At the LDA on r2SCAN+rVV10 geometries level, a shorted capacitor of polar (Pca21) Hf0.5Zr0.5O2 (001) between CoAl(110) electrodes (8 cation planes thick, ordered alloy, CsCl-type CoAl strained to fit the film, abrupt single-domain model, polarization counted from cubic fluorite, polarized from bottom to top, with one O vacancy in the outermost layer at the top interface, one per 79 Å², neutral cell) (remark: not checked against measurements; the electrode is strained by up to 6.9%; the defect may be spread over several sites) shows a vacancy formation energy (relative to O2 at 0 K, uncorrected) of 4.30 eV.

At the spin-polarized r2SCAN+rVV10 on geometries relaxed without spin level, (0001)-oriented wurtzite Al0.67Sc0.33N between shorted (111)-oriented platinum electrodes (8 cation planes thick, ordered alloy with zigzag chains of the rarer cation, fcc Pt strained to fit the film, abrupt single-domain model, polarized from bottom to top, with one N vacancy in the layer of cation plane 5 from the bottom, one per 55 Å², neutral cell) (remark: not checked against measurements) shows a vacancy formation energy (relative to N2 at 0 K, uncorrected) of 4.03 eV.